DFT results

Calculations on PdZr₂Sb₃ [P-4m2] (+3% biaxial strain in the (001) plane, other dimensions held) with HSE yield a lowest q = 0 optical phonon frequency ν_opt (minus sign if imaginary) of 44.98 cm-1.
With GGA-PBEsol, we obtain for IrBa₂O₄ [I4/mmm] (+1% biaxial strain in the (110) plane) a lowest q = 0 optical phonon frequency ν_opt (minus sign if imaginary) of 89.39 cm-1.